According to r²SCAN, a neutral Ta vacancy (site 1 of 2) in Ta3Nb5P8 (P1) (32-atom cell, from the pure elements) has a ΔEf of 4.58 eV.